DFT results

## ferroelectric lithium tantalate, uniaxial strain ∥ [1-100]: +2%, transverse dimensions constant
r2SCAN meta-GGA results
electron effective mass: 0.94 m_e

## CsMg3CdBi3 (Pmm2)
r2SCAN+D3(BJ) results
electron effective mass: 0.11 m_e

## hafnia, 2D sheet
optB88-vdW results
electron effective mass: 1.61 m_e

## 6H-silicon carbide, sheared by +2.25% between the [1-100] and [11-20] axes
HSE06 hybrid DFT results
electron effective mass: 0.49 m_e
lab value: unstrained SiC (6H, P63mc): electron mass = 0.69 m_e